Computed values

Si3H8(ads) → SiH3SiH2SiH2(ads) + H(ads) on Si-terminated PtSi(011), axes b < a < c, at an Cl precoverage of 6.3 nm⁻², periodic surface cell of 1.58 square nanometres by harmonic transition-state theory on r2SCAN+rVV10//rev-vdW-DF2 (remark: the same calculation in rev-vdW-DF2 missed its lab check on clean surfaces' barriers; the surface itself rearranges) => log10 of the forward rate constant in s⁻¹ (200 °C) 2.0, log10 of the forward rate constant in s⁻¹ (300 °C) 3.5, log10 of the forward rate constant in s⁻¹ (400 °C) 4.5, log10 of the backward rate constant in s⁻¹ (300 °C, per site at unit coverages) 5.7, log10 of the reaction probability per collision from the gas (300 °C, if the layer doesn't block it) -10.2
the reaction CH* → C* + H* on Rh(211) precovered with 5.6 C per nm², 1.07 nm² cell by harmonic transition-state theory on rev-vdW-DF2 (remark: this method missed its lab check on clean surfaces' barriers; the layer rearranges into a lower form than its reference; the layer has a lower arrangement that the search missed; the surface itself rearranges; counts from the reactant's rearranged layer) => log10 of the forward rate constant in s⁻¹ (200 °C) 1.4, log10 of the forward rate constant in s⁻¹ (300 °C) 3.5, log10 of the forward rate constant in s⁻¹ (400 °C) 4.9, log10 of the backward rate constant in s⁻¹ (300 °C, per site at unit coverages) 5.8
dissociation of adsorbed SiCl2CH3 into adsorbed CH3 and SiCl2 on Ni/Si-terminated NiSi(010) (lattice parameters b < a < c) by harmonic transition-state theory on RPBE//rev-vdW-DF2 => log10 of the forward rate constant in s⁻¹ (200 °C) 1.5, log10 of the forward rate constant in s⁻¹ (300 °C) 3.4, log10 of the forward rate constant in s⁻¹ (400 °C) 4.8, log10 of the backward rate constant in s⁻¹ (300 °C, per site at unit coverages) -0.4
elementary step CH3OH* → CH2OH* + H* on O-covered Mo(110) with 10.7 preadsorbed O atoms per nm², periodic surface cell of 1.12 square nanometres by harmonic transition-state theory on r2SCAN+rVV10//rev-vdW-DF2 (remark: the same calculation in rev-vdW-DF2 missed its lab check on clean surfaces' barriers; the layer has a lower arrangement that the search missed) => log10 of the forward rate constant in s⁻¹ (200 °C) 0.7, log10 of the forward rate constant in s⁻¹ (300 °C) 2.7, log10 of the forward rate constant in s⁻¹ (400 °C) 4.1
reaction CH3CH2CH2* → CH3CH2CH* + H* on Si-terminated ZrSi2(021) (axes c < a < b) by harmonic transition-state theory on r2SCAN+rVV10//rev-vdW-DF2 (remark: the same calculation in rev-vdW-DF2 missed its lab check on barriers) => log10 of the forward rate constant in s⁻¹ (200 °C) 2.6, log10 of the forward rate constant in s⁻¹ (300 °C) 4.4, log10 of the forward rate constant in s⁻¹ (400 °C) 5.7, log10 of the backward rate constant in s⁻¹ (300 °C, per site at unit coverages) 6.0
reaction Ru(dmbd)(CO)3* → Ru(CH3C(CH2)C(CH2)CH2)(CO)3* + H* on Al-terminated RuAl(100) precovered with 6.2 CH3 per nm², 1.61 nm² cell, dmbd: 2,3-dimethylbutadiene by harmonic transition-state theory on optB88-vdW//rev-vdW-DF2 (remark: the same calculation in rev-vdW-DF2 missed its lab check on clean surfaces' barriers; the barrier may be too high, as the path starts above the reactants' lowest state; may be too fast, as any rise to the separated fragments isn't counted) => log10 of the forward rate constant in s⁻¹ (200 °C) -10.8, log10 of the forward rate constant in s⁻¹ (300 °C) -7.2, log10 of the forward rate constant in s⁻¹ (400 °C) -4.6, log10 of the reaction probability per collision from the gas (300 °C, if the layer doesn't block it) -18.3
reaction CH3* → CH2* + H* on Si-terminated NiSi2(111) precovered with 3.5 CH3 per nm², periodic surface cell of 1.15 square nanometres by harmonic transition-state theory on r2SCAN+rVV10//rev-vdW-DF2 (remark: the same calculation in rev-vdW-DF2 missed its lab check on clean surfaces' barriers) => log10 of the forward rate constant in s⁻¹ (200 °C) -4.0, log10 of the forward rate constant in s⁻¹ (300 °C) -1.2, log10 of the forward rate constant in s⁻¹ (400 °C) 0.8, log10 of the backward rate constant in s⁻¹ (300 °C, per site at unit coverages) 6.2
step Al(N,N'-dimethylacetamidinate)(CH3)2* → Al(CH3)2* + N,N'-dimethylacetamidinate* on Al-terminated Ni2Al3(10-11), Me-amd: N,N'-dimethylacetamidinate by harmonic transition-state theory on optB88-vdW//rev-vdW-DF2 (remark: the same calculation in rev-vdW-DF2 missed its lab check on barriers) => log10 of the forward rate constant in s⁻¹ (200 °C) 6.8, log10 of the forward rate constant in s⁻¹ (300 °C) 8.0, log10 of the forward rate constant in s⁻¹ (400 °C) 8.9, log10 of the backward rate constant in s⁻¹ (300 °C, per site at unit coverages) 7.2, log10 of the reaction probability per collision from the gas (300 °C) 0.0
C2H2* dissociation to 2 CH* on the Co/Si termination of CoSi2(110) by harmonic transition-state theory on rev-vdW-DF2 (remark: this method missed its lab check on barriers) => log10 of the forward rate constant in s⁻¹ (200 °C) -5.3, log10 of the forward rate constant in s⁻¹ (300 °C) -2.0, log10 of the forward rate constant in s⁻¹ (400 °C) 0.3, log10 of the backward rate constant in s⁻¹ (300 °C, per site at unit coverages) -0.2, log10 of the reaction probability per collision from the gas (300 °C) 0.0
Si3H8* dissociation into SiH3SiH2SiH2* and H* on the Si-terminated (112) surface of tetragonal MoSi2 with 8.1 preadsorbed Cl atoms per nm², periodic surface cell of 1.24 square nanometres by harmonic transition-state theory on optB88-vdW//rev-vdW-DF2 (remark: the same calculation in rev-vdW-DF2 missed its lab check on clean surfaces' barriers; the surface itself rearranges; the layer has a lower arrangement that the search missed; the layer rearranges into a higher form than its reference, and a lower one may exist; may include a further rebuilding of the surface) => log10 of the forward rate constant in s⁻¹ (200 °C) -5.9, log10 of the forward rate constant in s⁻¹ (300 °C) -2.7, log10 of the forward rate constant in s⁻¹ (400 °C) -0.5
the reaction CCCH(O)O* → HCOO* + C2* on Ir(100) by harmonic transition-state theory on RPBE//rev-vdW-DF2 => log10 of the forward rate constant in s⁻¹ (200 °C) 12.8, log10 of the forward rate constant in s⁻¹ (300 °C) 13.0, log10 of the forward rate constant in s⁻¹ (400 °C) 13.1, log10 of the backward rate constant in s⁻¹ (300 °C, per site at unit coverages) 1.9
reaction Ni(Me-amd)2* → Ni(CH3NC(CH3)NCH2)(Me-amd)* + H* on Al/Ni-terminated NiAl(110) precovered with 1.8 CH3CH(CH2)CH3 per nm², 1.64 nm² cell, Me-amd: N,N'-dimethylacetamidinate by harmonic transition-state theory on optB88-vdW//rev-vdW-DF2 (remark: the same calculation in rev-vdW-DF2 missed its lab check on clean surfaces' barriers; may be too fast, as any rise to the separated fragments isn't counted) => log10 of the forward rate constant in s⁻¹ (200 °C) 1.9, log10 of the forward rate constant in s⁻¹ (300 °C) 3.8, log10 of the forward rate constant in s⁻¹ (400 °C) 5.1, log10 of the reaction probability per collision from the gas (300 °C, if the layer doesn't block it) 0.0
reaction SiN(CH3)2* + H* → HN(CH3)2* + Si* on Sc/Si-terminated ScSi(010) (axes c < a < b) by harmonic transition-state theory on RPBE//rev-vdW-DF2 (remark: a lower path, on which other bonds change too, may exist) => log10 of the forward rate constant in s⁻¹ (200 °C, per site at unit coverages) -6.9, log10 of the forward rate constant in s⁻¹ (300 °C, per site at unit coverages) -3.3, log10 of the forward rate constant in s⁻¹ (400 °C, per site at unit coverages) -0.8, log10 of the backward rate constant in s⁻¹ (300 °C, per site at unit coverages) -5.3
the reaction Mo(CH3NCH2)(N(CH3)2)* → Mo(N(CH3)2)* + CH3NCH2* on Si-terminated Mo5Si3(110) by harmonic transition-state theory on rev-vdW-DF2 (remark: this method missed its lab check on barriers) => log10 of the forward rate constant in s⁻¹ (200 °C) 2.5, log10 of the forward rate constant in s⁻¹ (300 °C) 4.4, log10 of the forward rate constant in s⁻¹ (400 °C) 5.7, log10 of the backward rate constant in s⁻¹ (300 °C, per site at unit coverages) 2.6
reaction Al(C2H5)2(Cp)* → Al(C2H5)2* + (Cp)* on Al/Cu-terminated θ-CuAl2(101) by harmonic transition-state theory on optB88-vdW//rev-vdW-DF2 (remark: the same calculation in rev-vdW-DF2 missed its lab check on barriers) => log10 of the forward rate constant in s⁻¹ (200 °C) 8.7, log10 of the forward rate constant in s⁻¹ (300 °C) 9.5, log10 of the forward rate constant in s⁻¹ (400 °C) 10.0, log10 of the backward rate constant in s⁻¹ (300 °C, per site at unit coverages) 8.3, log10 of the reaction probability per collision from the gas (300 °C) 0.0
surface step Rh(CH2CHCH2)(CO)2(ads) → Rh(CH2CHCH2)(CO)(ads) + CO(ads) on Al/Rh-terminated RhAl(110) with a preadsorbed H coverage of 7.9 nm⁻², periodic surface cell of 1.01 square nanometres by harmonic transition-state theory on rev-vdW-DF2 (remark: this method missed its lab check on clean surfaces' barriers; may be too fast, as any rise to the separated fragments isn't counted) => log10 of the forward rate constant in s⁻¹ (200 °C) 8.3, log10 of the forward rate constant in s⁻¹ (300 °C) 9.2, log10 of the forward rate constant in s⁻¹ (400 °C) 9.7, log10 of the reaction probability per collision from the gas (300 °C, if the layer doesn't block it) 0.0
the reaction SiH3SiH2* → SiH3* + SiH2* on Si/Ti-terminated Ti5Si3(0001) by harmonic transition-state theory on optB88-vdW//rev-vdW-DF2 (remark: the same calculation in rev-vdW-DF2 missed its lab check on barriers; the program warned about an electronic state; an earlier saddle may be higher) => log10 of the forward rate constant in s⁻¹ (200 °C) 7.0, log10 of the forward rate constant in s⁻¹ (300 °C) 8.0, log10 of the forward rate constant in s⁻¹ (400 °C) 8.8, log10 of the backward rate constant in s⁻¹ (300 °C, per site at unit coverages) 0.3
the reaction HfCpNCl2* → HfNCl2* + (Cp)* on Hf/N-terminated HfN(100) by harmonic transition-state theory on rev-vdW-DF2 (remark: this method missed its lab check on barriers; the saddle is mainly another motion than the bond's breaking) => log10 of the forward rate constant in s⁻¹ (200 °C) -4.9, log10 of the forward rate constant in s⁻¹ (300 °C) -1.6, log10 of the forward rate constant in s⁻¹ (400 °C) 0.8, log10 of the backward rate constant in s⁻¹ (300 °C, per site at unit coverages) -4.3
scission of surface-bound Pt(CH3)2(CO) into surface-bound Pt(CH3)2 and CO on Pt(111) by harmonic transition-state theory on r2SCAN+rVV10//rev-vdW-DF2 (remark: the same calculation in rev-vdW-DF2 missed its lab check on barriers) => log10 of the forward rate constant in s⁻¹ (200 °C) 10.6, log10 of the forward rate constant in s⁻¹ (300 °C) 11.0, log10 of the forward rate constant in s⁻¹ (400 °C) 11.2, log10 of the backward rate constant in s⁻¹ (300 °C, per site at unit coverages) 7.7
the reaction SiH3N(CH3)2* → SiH2N(CH3)2* + H* on Si-terminated TaSi2(10-12) precovered with 7.9 Cl per nm², 1.53 nm² cell by harmonic transition-state theory on optB88-vdW//rev-vdW-DF2 (remark: the same calculation in rev-vdW-DF2 missed its lab check on clean surfaces' barriers; the surface itself rearranges; the layer rearranges into a higher form than its reference, and a lower one may exist; an adsorbed state may be short-lived; it may split as it lands; the layer has a lower arrangement that the search missed; may include a further rebuilding of the surface; may be too fast, as any rise to the separated fragments isn't counted) => log10 of the forward rate constant in s⁻¹ (200 °C) 12.3, log10 of the forward rate constant in s⁻¹ (300 °C) 12.6, log10 of the forward rate constant in s⁻¹ (400 °C) 12.7
the reaction Ta(N(CH3)2)4(NH3)* → Ta(N(CH3)2)3(NH3)* + N(CH3)2* on N-terminated ε-TaN(10-11) by harmonic transition-state theory on rev-vdW-DF2 (remark: this method missed its lab check on barriers) => log10 of the forward rate constant in s⁻¹ (200 °C) 10.7, log10 of the forward rate constant in s⁻¹ (300 °C) 11.3, log10 of the forward rate constant in s⁻¹ (400 °C) 11.7, log10 of the backward rate constant in s⁻¹ (300 °C, per site at unit coverages) -9.3
reaction CHOH* → CH* + OH* on Al/Cu-terminated η2-CuAl(001) (axes b < c < a) by harmonic transition-state theory on optB88-vdW//rev-vdW-DF2 (remark: the same calculation in rev-vdW-DF2 missed its lab check on barriers) => log10 of the forward rate constant in s⁻¹ (200 °C) 11.9, log10 of the forward rate constant in s⁻¹ (300 °C) 12.2, log10 of the forward rate constant in s⁻¹ (400 °C) 12.4, log10 of the backward rate constant in s⁻¹ (300 °C, per site at unit coverages) -1.6
the reaction Ni(CH2CHCH2)(Cp)* → Ni(CH2CHCH)(Cp)* + H* on Ni-terminated δ-Ni2Si(100) (axes b < a < c) precovered with 4.8 I per nm², 1.05 nm² cell by harmonic transition-state theory on RPBE//rev-vdW-DF2 (remark: the barrier may be too high, as the path starts above the reactants' lowest state; the layer rearranges into a higher form than its reference, and a lower one may exist; may be too fast, as any rise to the separated fragments isn't counted; the reactant is unbound in this method, so this means little) => log10 of the forward rate constant in s⁻¹ (200 °C) -7.4, log10 of the forward rate constant in s⁻¹ (300 °C) -4.0, log10 of the forward rate constant in s⁻¹ (400 °C) -1.5
reaction Ti(N(CH3)2)2Cl2* → Ti(N(CH3)2)Cl2* + N(CH3)2* on Si-terminated C54-TiSi2(111) precovered with 8.8 Si per nm², periodic surface cell of 1.36 square nanometres by harmonic transition-state theory on r2SCAN+rVV10//rev-vdW-DF2 (remark: the same calculation in rev-vdW-DF2 missed its lab check on clean surfaces' barriers; DFT didn't follow the whole path; may be too fast, as any rise to the separated fragments isn't counted) => log10 of the forward rate constant in s⁻¹ (200 °C) 9.4, log10 of the forward rate constant in s⁻¹ (300 °C) 9.9, log10 of the forward rate constant in s⁻¹ (400 °C) 10.2, log10 of the reaction probability per collision from the gas (300 °C) -1.3